Formula & Symmetry & Theory & Result \\
\hline
Hg6As2IBr2 & P-1 & r²SCAN+rVV10 & Fermi-level DOS including spin-orbit effects 0.14 per eV per atom \\
Fe5Sn7 & I4mm & r2SCAN & Fermi-level DOS including spin-orbit effects 0.51 per eV per atom \\
LaYSn6 & P4/mmm & r2SCAN & Fermi-level DOS including spin-orbit effects 0.64 per eV per atom \\
Ni2PtSi2 & P4/mbm & r2SCAN & Fermi-level DOS including spin-orbit effects 0.13 per eV per atom; E_coh (SOC) 5.20 eV/atom \\
Ce3Ag4Sn4 & Immm & r2SCAN & Fermi-level DOS including spin-orbit effects 0.28 per eV per atom \\
Y2Pt4Zn3Ga & P-4m2 & r2SCAN & Fermi-level DOS including spin-orbit effects 0.47 per eV per atom \\
WMn2Pt9 & P4/mmm & r2SCAN & Fermi-level DOS including spin-orbit effects 0.58 per eV per atom; E_coh (SOC) 5.45 eV/atom \\
Hf4MnN2 & Cmcm & r2SCAN & Fermi-level DOS including spin-orbit effects 0.40 per eV per atom; E_coh (SOC) 6.41 eV/atom \\
Pd3RhTe6 & R3 & r2SCAN & Fermi-level DOS including spin-orbit effects 0.55 per eV per atom \\
SrPt5Si2 & Immm & r2SCAN & Fermi-level DOS including spin-orbit effects 0.31 per eV per atom \\
Cu2Sb3 & R-3c & r2SCAN & Fermi-level DOS including spin-orbit effects 0.36 per eV per atom \\
La2Pt3Zn6 & P-62m & r2SCAN & Fermi-level DOS including spin-orbit effects 0.45 per eV per atom; E_coh (SOC) 3.59 eV/atom \\
Pt2ZrAl & P6_3/mmc & r2SCAN & Fermi-level DOS including spin-orbit effects 0.53 per eV per atom; E_coh (SOC) 6.09 eV/atom \\
LaAu2Sn2 & I4/mmm & r2SCAN & Fermi-level DOS including spin-orbit effects 0.28 per eV per atom \\
KAmSe2 & R-3m & r²SCAN+rVV10 & Fermi-level DOS including spin-orbit effects 0.66 per eV per atom \\
CsCuAmS3 & Cmcm & r²SCAN+rVV10 & Fermi-level DOS including spin-orbit effects 0.44 per eV per atom \\